Computed values

| compound | system | method | remark | result |
|---|---|---|---|---|
| a Ge dangling bond (backed by three Ge) near the interface of HfO2 on Ge(001) | 0.7 Å into the Ge from interface 2, the lower (001) face of Ge against HfO2, total charge 0, reaction: Ge• + H2 → Ge-H + H | r2SCAN+rVV10 | one path at one site in one model; the released atom ends up bonded, not free; an end point may not be fully relaxed; more than one step, with one saddle converged; the path dips below its end; not checked against measurements | reverse activation energy 0.56 eV |
| the gas-phase dissociation Nb(NMe2)3 → Nb(NMe2)2 + NMe2 | - | B2GP-PLYP-D3(BJ)//ωB97X-D3(BJ) | not checked against measurements | bond strength (BDE, 0 K) 3.48 eV |